Calculated properties

Calculations on trigonal NaEuYF6 (P3, #143) with DFT (r2SCAN) yield a volume per atom of 13.0 Å3/atom. With r2SCAN+rVV10, we obtain for CsCl-type RbI (Pm-3m) a bulk modulus B_0 of 16 GPa. As measured, it has a bulk modulus of 10.1 GPa (CsCl structure, high-pressure phase, equation-of-state fit extrapolated to zero pressure, high-pressure X-ray diffraction). Calculations on hexagonal CaNb2N2 (P63/mmc, #194) with DFT (r2SCAN) yield a net magnetic moment μ of 0.00 μB per atom. Calculations on Li2BaSrH6 (Fm-3m) with G0W0 with the Bethe-Salpeter equation (from r2SCAN) yield a calculated optical band gap (G0W0-BSE) of 3.94 eV, a G0W0-BSE energy of the first direct exciton of 3.94 eV and a calculated excitonic binding energy entering the optical bandgap of 0.18 eV. With DFT-PBE, we obtain for orthorhombic HfMoSi (Pnma, #62) (NM calculation) an enthalpy of formation of -0.70 eV atom⁻¹. With r2SCAN+rVV10, we obtain for monoclinic TiMn5Cu3Sn (Cm, #8) an enthalpy of formation of -0.04 eV atom⁻¹. With r2SCAN+rVV10, we obtain for Rb2TlBiS3 (P-1) a bulk modulus B_0 of 19 GPa. With DFT-PBE, we obtain for YPt4Zn8 (I4/mmm) an enthalpy of formation of -0.52 eV atom⁻¹. Calculations on hexagonal FeGe (P6/mmm) (transition: Néel) with PBE force theorem yield a Weiss constant θ from force-theorem J_ij of 639 K, a spin-wave bandwidth (magnetic force theorem) of 389 meV and a force-theorem magnon velocity of 19.2 km/s. In experiments on it, the Curie-Weiss temperature is 220 K (CoSn type (B35)). With DFT (r2SCAN), we obtain for trigonal Sn3As2 (P-3m1, #164) a volume per atom of 31.0 Å3/atom. Calculations on LiLuPb (P63/mmc) with DFT (r2SCAN) yield a mass density of 9.57 g cm⁻³, an atomization energy per atom of 3.47 eV atom⁻¹ and a density of states at the Fermi level of 0.198 per eV per atom. Calculations on orthorhombic NiCN2 (Pnnm, #58) with DFT (r2SCAN) yield a maximum local magnetic moment of 1.54 μB, a magnetization of 0.00 T and an energy of the lowest non-ferromagnetic order relative to the ferromagnetic state of -72 meV per magnetic atom.